Computed values

r2SCAN+U run on triclinic Ni5Ca2O12 [P-1] finished: shear modulus = 50 GPa, modulus of elasticity = 132 GPa
DFT (r2SCAN) run on Ti9GeS16 [P-3m1] finished: ρ = 3.49 g cm⁻³, energy relative to the most stable decomposition products = 65 meV/atom, atomization energy per atom = 5.02 eV/atom, density of states at the Fermi level = 0.50 per eV per atom
hybrid DFT (HSE06) run on orthorhombic Zn2SiO5 [Imm2] finished: calculated energy band gap = 4.40 eV
DFT (PBEsol) run on rhombohedral Zr20Y17N40 [R-3m] finished: B_0 = 207 GPa
DFT (r2SCAN) run on monoclinic Zr6GeTa2O18 [P21] finished: ρ = 6.09 g cm⁻³, energy relative to the most stable decomposition products = 48 meV/atom, atomization energy per atom = 7.24 eV/atom
r2SCAN+rVV10 run on tetragonal Sn4Ru8Ta4Sr2K [P4/mmm] finished: shear modulus = 35 GPa, modulus of elasticity = 86 GPa
r2SCAN+U run on Gd7Cu16HfO32 [P1] finished: mean atomic volume = 11.0 Å³/atom
DFT (r2SCAN) run on rhombohedral AgBa2P [R-3m], (10-17) surface finished: surface formation energy = 0.37 J m⁻²
r2SCAN+rVV10 run on trigonal TiHfBa2S6 [P3m1] finished: calculated energy band gap = 0.00 eV
r2SCAN+rVV10 run on monoclinic aluminum monotelluride (AlTe) [C2/m], (100) surface finished: valence band maximum below the vacuum level = 5.24 eV
DFT (r2SCAN) run on Ni8Ir18Sn [Immm], (110) surface, no spin finished: surface formation energy = 2.01 J m⁻²
DFT (r2SCAN) run on Nb2CBi2 [P-3m1] finished: formation energy from the elements = -0.32 eV/atom
r2SCAN+rVV10 run on rhombohedral In3Te2 [R-3m], (01-18) surface finished: surface formation energy = 0.40 J m⁻²
DFT (r2SCAN) run on hexagonal Al54Co12La5 [P6/mmm], (11-20) surface, no spin finished: surface formation energy = 1.35 J m⁻²
hybrid DFT (HSE06) run on trigonal PtK2C2 [P-3m1] finished: calculated lowest direct bandgap = 1.66 eV
the study of a defect (r2SCAN, against HSE06's band edges) run on triclinic MgCu3Ba6Li7Ge4Si2S24 [P1], phosphorus atom occupying a sulfur lattice site finished: mid-gap defect formation energy in the most favourable chemical-potential limit = 1.01 eV, acceptor-related emission peak energy = 1.70 eV